Calculated properties

the cerium uranium tantalum nitride Ce2UTaN4 (P2/m) was studied in r²SCAN, where its volume equals 14 Å3/atom. Within r²SCAN, Zn4Ga4Sn (C2/m) is found to have an interband ε2 at 3 eV of 10 and an interband ε2 at 5 eV of 2.1. Within r²SCAN, RbRhF4 (C2/c) is found to have a conduction-band effective mass of 3.80 m₀. LaRhPdSnSb (P4/nmm) was studied in r²SCAN, where its occupation n_5d per La atom equals 2.1, its La 5d-band center vs. EF (occupied states) equals -2.34 eV, its occupation n_4f per La atom equals 0.2, its La 4f-band center vs. EF (occupied states) equals -1.83 eV, its occupation n_4d per Rh atom equals 8.4 and its Rh 4d-band center vs. EF (occupied states) equals -2.64 eV. Within r2SCAN+rVV10, C16H13BrO2S (P-1) is found to have a volume of 10 Å3/atom. Within r2SCAN+rVV10 shifted to the HSE06 gap, Rb2CrSe2 (Ibam) is found to have an a-axis refractive index at 589 nm of 2.10, a refractive index nb at 589 nm of 2.30 and a c-axis refractive index at 589 nm of 2.29. Within r²SCAN, Tc3Pt (P63/mmc) is found to have a mean Tc Bader volume of 13.3 Å^3 and a mean Pt Bader volume of 17.5 Å^3. the scandium iron antimonide Sc6FeSb2 (P-62m) was studied in r²SCAN, where its D(EF) equals 0.65 per eV per atom. YSc3(BO3)4 (P-1) was studied in r²SCAN, where its Pugh's ratio B/G equals 2.18, its compressional wave velocity equals 8.61 km s⁻¹, its shear wave velocity equals 4.59 km s⁻¹, its average sound velocity equals 5.13 km s⁻¹, its Debye temperature equals 698 K and its minimum phonon thermal conductivity equals 2.1 W/(m K). Within r2SCAN+U, CsTlPuCl6 (Cc) is found to have a formation enthalpy of -2.0 eV per atom. the barium praseodymium rhodium oxide Ba3PrRhO6 (R-3c) was studied in r²SCAN (remark: 4f levels left out), where its calculated Eg equals 2.2 eV. Ga5As2PS3 (Pmm2) was studied in r²SCAN, where its splitting of the top two valence bands equals 0.02 eV. Ni2Co(PO4)2 (P21) was studied in r2SCAN+U, where its occupation n_3d per Ni atom equals 8.2, its barycentre of the filled part of the Ni 3d band referenced to the valence band edge Ev equals -2.84 eV, its occupation n_3d per Co atom equals 7.2, its barycentre of the filled part of the Co 3d band referenced to the valence band edge Ev equals -2.38 eV, its occupation n_3p per P atom equals 1.0 and its barycentre of the filled part of the P 3p band referenced to the valence band edge Ev equals -6.00 eV. the yttrium gold germanide YAu2Ge (Cmcm) was studied in r²SCAN, where its average net Bader charge per Y atom equals 1.83 e, its average net Bader charge per Au atom equals -0.85 e and its average net Bader charge per Ge atom equals -0.13 e. Within r²SCAN, Ni2PtCu2Ga2 (C2/m) is found to have an elastic constant C11 of 263 GPa, an elastic constant C12 of 156 GPa, an elastic constant C13 of 137 GPa, an elastic constant C22 of 226 GPa, an elastic constant C23 of 155 GPa and an elastic constant C33 of 221 GPa. Within r2SCAN+rVV10, Rb2LiAlCl6 (Fm-3m) is found to have a calculated Eg of 4.8 eV.